Calculated properties

wurtzite Al0.75Sc0.25N:Si with 6.25% cation-site substitution and 2.08% of cation sites vacant for charge compensation, (0001) film, in-plane biaxial strain -1%, a single quasi-random Al32Sc12Si3N48 configuration / r²SCAN (remark: the same calculation in r2SCAN+rVV10 missed its lab check) / k_t²: 11.1 %
wz-AlN with In on 8.33% of all cation sites, ordered into alternate cation layers along c, Al44In4N48 cell at its equilibrium lattice parameters / GGA-PBEsol (remark: the same calculation in r2SCAN+rVV10 missed its lab check) / k_t²: 6.6 %
lutetium-doped wurtzite AlN (16.7% of cation sites), (0001) film, in-plane biaxial strain 0%, a single quasi-random Al40Lu8N48 configuration / r²SCAN+rVV10 (remark: this method missed its lab check) / k_t²: 11.1 %
wurtzite GaN with Ca on 12.5% of the cation sites and Si on 12.5% of the cation sites, stress-free, one quasi-random Ga36Ca6Si6N48 cell / GGA-PBEsol (remark: not checked against measurements) / k_t²: 2.2 %
magnesium-doped wurtzite BeO (25% of cation sites), fully relaxed Be36Mg12O48 supercell, one special quasi-random structure / DFT-LDA (remark: not checked against measurements) / k_t²: 7.6 %
wurtzite AlN alloyed with Mg and Ge at 4.17% and 4.17% of the cation sites, respectively, fully relaxed Al44Mg2Ge2N48 supercell, one special quasi-random structure / HSE (remark: the same calculation in r2SCAN+rVV10 missed its lab check) / k_t²: 6.9 %
wurtzite Al0.83Sc0.17N with oxygen substituted on 6.25% of anion sites and a compensating cation-vacancy concentration of 2.08% of cation sites, fully relaxed Al39Sc8N45O3 supercell, one special quasi-random structure / DFT-LDA (remark: the same calculation in r2SCAN+rVV10 missed its lab check) / k_t²: 17.0 %
wurtzite Al0.75Sc0.25N with oxygen substituted on 6.25% of anion sites and a compensating cation-vacancy concentration of 2.08% of cation sites, (0001) film, in-plane biaxial strain 0%, a single quasi-random Al35Sc12N45O3 configuration / DFT-LDA (remark: the same calculation in r2SCAN+rVV10 missed its lab check) / k_t²: 16.9 %
wurtzite GaN:Hf with 6.25% cation-site substitution and 2.08% of cation sites vacant for charge compensation, fully relaxed Ga44Hf3N48 supercell, one special quasi-random structure / r²SCAN (remark: not checked against measurements) / k_t²: 2.0 %
wurtzite GaN alloyed with Ca and Zr at 8.33% and 8.33% of the cation sites, respectively, (0001) film, in-plane biaxial strain 0%, a single quasi-random Ga40Ca4Zr4N48 configuration / r²SCAN+rVV10 (remark: not checked against measurements) / k_t²: 3.8 %
wurtzite AlN:Si with 6.25% cation-site substitution and 2.08% of cation sites vacant for charge compensation, (0001) film, in-plane biaxial strain +3%, a single quasi-random Al44Si3N48 configuration / r²SCAN (remark: the same calculation in r2SCAN+rVV10 missed its lab check) / k_t²: 14.5 %
wurtzite GaN alloyed with Ca and Si at 8.33% and 8.33% of the cation sites, respectively, fully relaxed Ga40Ca4Si4N48 supercell, one special quasi-random structure / r²SCAN (remark: not checked against measurements) / k_t²: 1.6 %
wurtzite GaN with Zn on 16.7% of the cation sites and Nb on 8.33% of the cation sites, stress-free, one quasi-random Ga36Zn8Nb4N48 cell / HSE (remark: not checked against measurements) / k_t²: 2.0 %
wurtzite GaN alloyed with Mg and Ti at 4.17% and 4.17% of the cation sites, respectively, fully relaxed Ga44Mg2Ti2N48 supercell, one special quasi-random structure / r²SCAN (remark: not checked against measurements) / k_t²: 1.7 %
scandium-doped wurtzite GaN (33.3% of cation sites), (0001) film, in-plane biaxial strain -3%, a single quasi-random Ga32Sc16N48 configuration / r²SCAN (remark: not checked against measurements) / k_t²: 1.6 %
wurtzite AlN alloyed with Zn and Hf at 8.33% and 8.33% of the cation sites, respectively, (0001) film, in-plane biaxial strain -2%, a single quasi-random Al40Zn4Hf4N48 configuration / r²SCAN+rVV10 (remark: this method missed its lab check) / k_t²: 5.2 %
wurtzite AlN with Ca on 12.5% of the cation sites and Hf on 12.5% of the cation sites, stress-free, one quasi-random Al36Ca6Hf6N48 cell / r²SCAN (remark: the same calculation in r2SCAN+rVV10 missed its lab check) / k_t²: 12.1 %
wurtzite GaN with Lu on 8.33% of the cation sites, (0001) film at -3% biaxial strain, one quasi-random Ga44Lu4N48 cell / GGA-PBEsol (remark: not checked against measurements) / k_t²: 0.5 %
wurtzite Al0.67Sc0.33N alloyed with Mg and Ti at 8.33% and 8.33% of the cation sites, respectively, fully relaxed Al24Sc16Ti4Mg4N48 supercell, one special quasi-random structure / r²SCAN (remark: the same calculation in r2SCAN+rVV10 missed its lab check; functionals disagree widely) / k_t²: 31.1 %
gadolinium-doped wurtzite AlN (8.33% of cation sites), (0001) film, in-plane biaxial strain +1%, a single quasi-random Al44Gd4N48 configuration / DFT-LDA (remark: the same calculation in r2SCAN+rVV10 missed its lab check) / k_t²: 12.1 %
wurtzite AlN alloyed with Sr and Ti at 12.5% and 12.5% of the cation sites, respectively, fully relaxed Al36Sr6Ti6N48 supercell, one special quasi-random structure / r²SCAN+rVV10 (remark: this method missed its lab check) / k_t²: 5.2 %
wurtzite Al0.67Sc0.33N with Mg on 4.17% of the cation sites and Hf on 4.17% of the cation sites, stress-free, one quasi-random Al28Sc16Hf2Mg2N48 cell / r²SCAN (remark: the same calculation in r2SCAN+rVV10 missed its lab check) / k_t²: 22.5 %
wurtzite AlN with Zn on 8.33% of the cation sites and Zr on 8.33% of the cation sites, stress-free, one quasi-random Al40Zn4Zr4N48 cell / r²SCAN (remark: the same calculation in r2SCAN+rVV10 missed its lab check) / k_t²: 7.9 %
beryllium-doped wurtzite ZnO (8.33% of cation sites), (0001) film, in-plane biaxial strain 0%, a single quasi-random Zn44Be4O48 configuration / r²SCAN (remark: not checked against measurements) / k_t²: 7.0 %